Calculated properties

We ran PBE+D3(BJ) on cubic SrF₂ (-1.2% biaxial strain parallel to (001)) and found that its E_strained − E_unstrained is 1.968 meV atom⁻¹ and its half-trace of the in-plane stress tensor (compression negative) is -1.599 GPa. When BN (space group F-43m, cubic) (+3% (001) biaxial strain, out-of-plane dimension fixed) is calculated with GFN1-xTB (tight binding), the E_strained − E_unstrained is 29.81 meV atom⁻¹ and the half-trace of the in-plane stress tensor (compression negative) is 25.45 GPa. When rock-salt YSe (-1% biaxial strain parallel to (001)) is calculated with PET-MAD-S 1.6 (machine-learned potential), the E_strained − E_unstrained is 3.001 meV atom⁻¹ and the half-trace of the in-plane stress tensor (compression negative) is -2.088 GPa. We ran DFT-PBEsol on LiZnP (space group F-43m, cubic) (ε_[001] = -1%, uniaxial) and found that its E_strained − E_unstrained is 0.635 meV atom⁻¹ and its σ (uniaxial, tension positive) is -1.194 GPa.